First-principles data

formula & symmetry & system & theory & result \\
\hline
Bi₂Te₂S & R3̄m & (0001)-oriented surface & r²SCAN+rVV10 & electron affinity (semilocal DFT) 4.47 eV; semi-local DFT ionization potential (IP) 4.76 eV \\
α-Co₂P₂O₇ & P2₁/c & neutral point defect V_O & r²SCAN+U & total magnetic moment change ΔM upon vacancy formation 0.00 μ_B \\